DFT results

| formula | functional | result |
|---|---|---|
| vertical MoSSe/WTeSe heterostructure of monolayers | HSE06 with r2SCAN's spin-orbit shift | calculated energy gap of WTeSe 1.493 eV; calculated energy gap of MoSSe 1.938 eV |
| vertical tin disulfide/PtSSe heterostructure of monolayers | HSE06 with r2SCAN's spin-orbit shift | calculated energy gap of PtSSe 2.111 eV; calculated energy gap of SnS2 2.457 eV |